r2SCAN+rVV10 predicts that Hf(NMe2)4 adsorbed on AlN(0001), with three F for every four top Al atoms (coverage 1.00 per nm², intact) (remark: not checked against measurements; partly dissociated, with a bond stretched by over 18%; the slab has an unscreened polarization field; a bond of the surface opens) has an Ead (negative values indicate attraction to the surface) of -5.26 eV.
ωB97M-V//r2SCAN+rVV10 predicts that ClF3 adsorbed on fluorinated bixbyite In2O3(111), with 3.4 bridging F per nm² (coverage 0.56 per nm², intact) (remark: not checked against measurements; partly dissociated, with a bond stretched by over 18%; at best metastable, as a reacted form is lower in r2SCAN+rVV10) has an Ead (negative values indicate attraction to the surface) of -1.13 eV.
rev-vdW-DF2 predicts that SiI2 adsorbed on Si-terminated TaSi2(10-12) precovered with 15.7 Si per nm² (1.53 nm² cell) (remark: this method missed its lab check on clean surfaces; the surface itself rearranges; the layer rearranges into a lower form than its reference; the layer is metastable) has an adsorption energy, with more negative values meaning stronger binding of -2.46 eV.
RPBE//rev-vdW-DF2 gives Co(CO)3(NO) adsorbed on Si-terminated CoSi2(111) precovered with 5.4 CH3 per nm² (1.12 nm² cell) (remark: the same calculation in rev-vdW-DF2 missed its lab check on clean surfaces; the surface itself rearranges) an adsorption energy, with more negative values meaning stronger binding of 0.68 eV.
RPBE//rev-vdW-DF2 predicts that PF3 on Al/Rh-terminated RhAl(110) with 7.9 preadsorbed P atoms/nm² (1.01 nm² cell) (remark: the same calculation in rev-vdW-DF2 missed its lab check on clean surfaces; the layer has a lower arrangement that the search missed; the search may have missed a lower arrangement of the layer) has an adsorption energy, with more negative values meaning stronger binding of 0.16 eV.
rev-vdW-DF2//r2SCAN+rVV10 predicts that N2 adsorbed on fluorinated rutile SnO2(110), with 4.7 terminal F and 4.7 bridging F per nm² (coverage 0.78 per nm², intact) (remark: not checked against measurements; depends on the slab's thickness) has an Ead (negative values indicate attraction to the surface) of -0.13 eV.
r2SCAN+rVV10//rev-vdW-DF2 predicts that Rh(C2H4)2(acac) adsorbed on Rh(111) precovered with 10.2 O per nm² (1.57 nm² cell, acac: acetylacetonate) (remark: the same calculation in rev-vdW-DF2 missed its lab check on clean surfaces; the energy of spin polarization is rev-vdW-DF2's; includes a transfer of charge that depends on the cell, and is probably overstated; the slab's lower magnetic state isn't used) has an adsorption energy, with more negative values meaning stronger binding of -1.74 eV.
vdW-DF2 predicts that SiHMe3 adsorbed on bare Ni(111) (coverage 1.20 per nm², intact) (remark: the same calculation in r2SCAN+rVV10 missed its lab check; at best metastable, as a reacted form is lower in r2SCAN+rVV10) has an Ead (negative values indicate attraction to the surface) of -0.37 eV.